First-principles data

copper cobaltite (No. 141) was studied in Meep, on r2SCAN+U with the gap of HSE06, where its WGP extinction ratio at 248 nm equals 35.0 dB and its wire-grid transmittance T at λ = 248 nm equals 38 %.

The (107) face of Cs₂Au intermetallic (No. 139) was studied in r2SCAN+rVV10, where its work function Φ equals 1.95 eV.

Zn₂Cd₄Ca₂BaP₆ (No. 12) was studied in hybrid DFT (HSE06), where its calculated minimum vertical gap between the valence and conduction bands equals 1.70 eV and its calculated E_g^SOC equals 1.68 eV.

the strontium ruthenium oxide Sr₇Ru₃O₁₃ (No. 123) was studied in DFT (r2SCAN), where its ρ_0λ equals 37.8 10⁻¹⁶ Ω m², its resistivity × electron MFP, best axis equals 25.3 10⁻¹⁶ Ω m² and its spin polarization P of the electric current (P < 0 for minority spin) equals -100 %.

La2NiP2 (P63/mmc) was studied in DFT (r2SCAN), where its atomic volume equals 22.5 Å^3/atom.

Within r2SCAN+rVV10, In₃CdAsSe₄ (No. 20) is found to have a calculated minimum vertical gap between the valence and conduction bands of 0.92 eV.

stannic selenide (No. 227) (temperature: 300) was studied in derived from AMSET without the carriers' screening of phonons (r2SCAN's bands fitted to HSE06's, with spin-orbit coupling), and from the phonons' Boltzmann equation (r2SCAN), where its peak p-type ZT at 900 K with the lattice thermal conductivity scaled from 300 K equals 1.19.

Within HSE06+D3, Na2CdSnTe4 (I-42m) is found to have an atomic volume of 35.8 Å^3/atom.

Within DFT (r2SCAN), Hf₄Cr₃Ag₂Si₃O₂₄ (No. 30) is found to have a static dielectric constant ε_0 of 10.0.

Within hybrid DFT (HSE06), zinc-blende ZnO (temperature: 300, grain: 20) is found to have a lattice thermal conductivity along the most conductive direction at 300 K from the Boltzmann transport equation with HSE06 of 59.80 W/m-K, a directionally averaged lattice thermal conductivity κ_L of the isotopically pure crystal at 300 K from the HSE06 phonon BTE of 67.10 W/m-K, a four-phonon scattering fraction for heat-carrying phonons at 300 K (BTE, HSE06) of 11.3 %, a thermal-conductivity-weighted median phonon mean free path at 300 K from HSE06 BTE calculations of 154.0 nm, a lattice thermal conductivity along the a axis at 300 K from the Boltzmann transport equation with HSE06 of 59.80 W/m-K and a κ_lat along the b axis at 300 K from the phonon Boltzmann equation in HSE06 of 59.80 W/m-K. Experiment gives ZnO (wurtzite, P63mc) a thermal conductivity of 60 W/(m K) (in the basal plane).

the zinc zirconium titanium nitride Zn₈Zr₇TiN₁₆ (No. 6) was studied in DFT (r2SCAN) (remark: without LO-TO splitting), where its highest-frequency Γ mode without LO–TO splitting equals 742 cm^-1.

Within DFT (r2SCAN), Si19As6H6F4 (P3) is found to have an electronic part of the relative permittivity (ε_el) of 6.98, a lowest optical phonon frequency at Γ of 42 cm^-1, a frequency of the highest optical mode at the Γ point (LO–TO splitting included) of 2230 cm^-1 and a polar coupling factor 1/ε(∞) − 1/ε(0) of 0.0131.

Within DFT (r2SCAN), SnZn₂As₂Se (No. 119) is found to have a formation enthalpy of -0.45 eV/atom.

Within DFT (r2SCAN), CoBe4B (R3m) is found to have a calculated minimum vertical gap between the valence and conduction bands of 0.98 eV.

niobium subnitride (No. 164) was studied in DFT (r2SCAN), where its net magnetization equals 0.00 μB/atom.

defect-spinel dialuminum trisulfide was studied in r2SCANh, where its atomic volume equals 18.5 Å^3/atom.

Within DFT (r2SCAN), MnLaSbO (No. 129) is found to have a density of 6.35 g/cc, a ΔE vs. competing phases of -104 meV per atom and an E_coh of 5.16 eV/atom.

tungsten(VI) oxytetrafluoride (No. 79) was studied in r2SCAN+rVV10, where its net magnetization equals 0.00 μB/atom.

Within DFT (r2SCAN), the (310) surface of NaSr3Ta4O12 (Im-3) is found to have a surface formation energy of 1.30 J/m^2.

the calcium lanthanum iron oxide CaLaFeO₄ (No. 36) was studied in r2SCAN+U, where its density equals 5.40 g/cc and its ΔE vs. competing phases equals 59 meV per atom.

GaGeO₂N (No. 12) was studied in an optimally tuned hybrid (PBE-based), where its optimally tuned short-range exact-exchange fraction equals 25.4 % and its ⟨r²⟩ − ⟨r⟩² of the Wannier function used for tuning equals 0.95 Å².

Within DFT (r2SCAN), the magnesium aluminum tantalum oxide Mg₂Al₂Ta₂O₉ (No. 165) (temperature: 300) is found to have a LTC in the direction of easiest heat flow at 300 K from the phonon Boltzmann equation at the r2SCAN level of 8.20 W/m-K, a lattice contribution to the thermal conductivity at 300 K (directional average, single isotope per element, r2SCAN + BTE) of 6.72 W/m-K, a four-phonon (4ph) share of scattering among the phonons responsible for heat transport at 300 K from the Peierls–Boltzmann equation in r2SCAN of 2.6 %, a Λ_50 at 300 K (phonon BTE, r2SCAN) of 56.9 nm, a BTE-calculated LTC along the a axis at 300 K using r2SCAN of 5.86 W/m-K and a κ_L along b at 300 K (r2SCAN, phonon BTE) of 5.86 W/m-K.

The (001) face of potassium manganese iron oxide K₂Mn₃Fe₂O₁₀ (No. 12) was studied in r2SCAN+U, where its VBM depth below vacuum equals 2.85 eV.

Within DFT-PBEsol, RhO2 (I4/m) is found to have a bulk modulus of 137 GPa.

Within DFT (r2SCAN), GeAs₃ (No. 166) is found to have a formation enthalpy of 0.00 eV/atom.

Within r2SCAN+rVV10, the cesium indium oxide Cs₂In₂O₃ (No. 155) is found to have a formation enthalpy of -1.57 eV/atom.

the copper beryllium aluminum selenide CuBe₆AlSe₈ (No. 111) was studied in hybrid DFT (HSE06), where its density equals 4.43 g/cc and its ΔE vs. competing phases equals 23 meV per atom.

The (310) face of barium scandium oxide Ba₄ScO₄ (No. 87) was studied in DFT-PBEsol, where its work function Φ equals 2.32 eV.

Within DFT (r2SCAN), the cadmium titanium niobium oxide Cd₂TiNbO₆ (No. 148) is found to have a density of 5.18 g/cc, a ΔE vs. competing phases of 31 meV per atom and an E_coh of 5.45 eV/atom.

YScSnSe4 (R3m) was studied in r2SCAN+rVV10, where its density equals 5.06 g/cc, its ΔE vs. competing phases equals 110 meV per atom and its E_coh equals 4.78 eV/atom.

RhNa₉Si₆O₁₈ (No. 146) was studied in hybrid DFT (HSE06), where its calculated energy band gap equals 2.49 eV.

Within r2SCAN+rVV10, CuAgAsP3 (P21/c) is found to have a bulk modulus of 86 GPa.